monoclinic Zr2TiPdTe8 [Pm]; r²SCAN+rVV10; density of states within about 0.4 eV of the Fermi energy 0.435 states/eV per atom